At the rev-vdW-DF2 with HSE06 band edges level, a Pd interstitial defect (Pd_i) in tetragonal perovskite BaO3Ti (chemical potentials referenced to the elemental phases) (remark: the perfect host is probably unstable at 0 K; a lower state may be missing; not checked against measurements) shows a formation energy with Fermi level in mid gap of 3.11 eV and a most stable charge with Fermi level in mid gap of 2 e.
At the rev-vdW-DF2 with HSE06 band edges level, a Na substitutional on Cd (Na_Cd) in ordered Mg0.75Cd0.25Te in P-43m (ordered structure, atoms exchanged with the bulk elements) (remark: not checked against measurements) shows a formation energy with Fermi level in mid gap of -0.09 eV and a most stable charge with Fermi level in mid gap of -1 e.
At the rev-vdW-DF2 with HSE06 band edges level, Mn on Ga's site in Ga7AlAs8 in F-43m (an ordered alloy, on the 4a site with 4 As neighbours at a mean 2.46 Å, with the pure elements as reservoirs) (remark: not checked against measurements) shows a formation energy with Fermi level in mid gap of 1.14 eV and a most stable charge with Fermi level in mid gap of -1 e.
At the rev-vdW-DF2 with HSE06 band edges level, a Sr substitutional on Ge (Sr_Ge) in orthorhombic GeSe (chemical potentials referenced to the elemental phases) (remark: not checked against measurements) shows a formation energy with Fermi level in mid gap of -3.21 eV and a most stable charge with Fermi level in mid gap of 0.00 e.